formula; system; theory; remark; result
bare NiSi(010) slab cut from the Pnma cell with b as its shortest edge; reaction SiMe3(NMe2) → SiMe3* + NMe2* (SiMe3(NMe2) = (dimethylamino)trimethylsilane), simulation cell cross-section 1.13 nm²; r²SCAN+rVV10; the slab has a lower form; "Si–N separation at the saddle point for the bond that breaks 2.23 Å; lower bound on the imaginary frequency along the reaction coordinate at the transition state 133 cm⁻¹"
H-terminated Si(100)-(2×1) with one H per dimer atom; reaction Si-H* + Hf(NEtMe)4 → Si-NEtMe* + HfH(NEtMe)3 (ligand's swap with surface hydrogen), periodic surface cell, 1.18 nm²; r²SCAN+rVV10; crowded by its periodic images; "R(Si-N) in the transition-state geometry, new bond 2.42 Å; R(Hf-H) in the transition-state geometry, new bond 2.28 Å; transition-state interatomic distance of the Si–H bond broken in the reaction 1.53 Å; transition-state interatomic distance of the Hf–N bond broken in the reaction 2.14 Å; ν_i(TS), lower bound 104 cm⁻¹"